According to r²SCAN, CsRh<sub>4</sub>Zn<sub>2</sub>P<sub>2</sub> (space group P4/mmm) has a magnetization M of 0.0 μB per atom.
According to the Wannier-Mott model (on r²SCAN's masses and permittivity), FeOCl-type TiNBr has a calculated E<sub>b</sub> of the optical-gap exciton of 0.06 eV.
At the r²SCAN+rVV10 level, SrScF5 (space group Cmcm) shows an E<sub>f</sub> of -4.2 eV per atom.
At the r²SCAN level, Ru<sub>2</sub>CrSb (space group Fm-3m) shows an E<sub>f</sub> of -0.1 eV per atom.
At the r²SCAN+rVV10 level, WSe<sub>6</sub>ICl<sub>6</sub> (space group P-1) shows an E<sub>f</sub> of -0.6 eV per atom.
At the r²SCAN+U level, Rb<sub>13</sub>Fe<sub>4</sub>O<sub>17</sub> (space group P1) (remark: the magnetic order is undecided) shows a magnetization M of 0.1 μB per atom.
At the HSE level, beta-NaGaO<sub>2</sub> shows a magnetization M of 0.0 μB per atom.
At the HSE level, Li2BeP4O12 (space group I-4) shows a magnetization M of 0.0 μB per atom.
According to r²SCAN, Ni<sub>6</sub>Fe<sub>3</sub>Si<sub>3</sub>O<sub>16</sub> (space group Pmm2) has a mean atomic volume of 10 A^3/atom.
At the GGA-PBE level, La<sub>2</sub>O<sub>2</sub>Se (space group P-3m1) shows a magnetization M of 0.0 μB per atom.
According to r²SCAN, LiPt<sub>2</sub>In (space group I4/mmm) has a D<sub>calc</sub> of 13.74 g/cm^3, an energy relative to the most stable decomposition products of -69 meV/atom, an atomization energy per atom of 4.53 eV per atom and an electronic DOS g(E<sub>F</sub>) of 0.26 per eV per atom.
According to r²SCAN, rock-salt SrSe (space group Fm-3m) has a D<sub>calc</sub> of 4.48 g/cm^3 and an atomization energy per atom of 4.54 eV per atom. Experimentally, it has a density of 4.53 g/cm³ (NaCl type, calculated (X-ray) density) and a cohesive energy of 776 kJ/mol (heats of formation).
According to a test of r²SCAN+U's magnetic order (no splitting calculated), Fe<sub>2</sub>UO<sub>6</sub> (space group P4<sub>2</sub>/mnm) has a HSE06 mean altermagnetic band splitting of 0.000 eV.
At the LDA level, AgCdI<sub>3</sub> (space group Cc) shows an E<sub>f</sub> of -0.4 eV per atom.
At the r²SCAN+U level, NiCoMnF<sub>6</sub> (space group Cmmm) shows a largest site-resolved magnetic moment of 4.25 Bohr magnetons, a volume magnetization μ<sub>0M</sub> of 0.11 T and a FM stabilisation energy against the most favourable competing order of -22 meV per magnetic atom.
At the GGA-PBE level, Ti<sub>2</sub>C<sub>3</sub> (space group I-43d) shows a magnetization M of 0.0 μB per atom.
According to HSE, Bi<sub>2</sub>SnTe<sub>4</sub> (space group R-3m) has a calculated E<sub>g</sub> of 0.8 eV.
According to a learned potential, on a structure that the potential relaxed and DFT didn't, Pm3Mg45Sn3Bi29 (space group R3) has a mean atomic volume of the structure optimised with a machine-learned potential and not with DFT of 31.11 A^3/atom, a MLFF formation energy E<sub>form</sub> of the MLFF-optimised structure without DFT re-optimisation of -0.301 eV per atom and a ΔE<sub>MLIP</sub> vs. competing phases (MLIP-relaxed, not DFT-relaxed) of 68 meV/atom.
According to r²SCAN, CaCuF<sub>4</sub> (space group I4/mcm) has a shear elastic modulus of 39 GPa and a Young modulus of 101 GPa.
According to r²SCAN, CaCdGe (space group P-62m) has a magnetization M of 0.0 μB per atom.
At the r²SCAN+U level, Rb<sub>2</sub>NaCeF<sub>6</sub> (space group Fm-3m) shows an E<sub>f</sub> of -3.5 eV per atom.
According to r²SCAN, YMg<sub>3</sub>N<sub>3</sub> (space group P6<sub>3</sub>/mmc) has a mean atomic volume of 13 A^3/atom.
At the HSE level, NiTa<sub>2</sub>Se<sub>2</sub>S<sub>3</sub> (space group Cmcm) shows a calculated E<sub>g</sub> of 0.0 eV.
At the r²SCAN+U level, RbCoO<sub>2</sub> (space group P4<sub>1</sub>2<sub>1</sub>2) shows an E<sub>f</sub> of -1.4 eV per atom.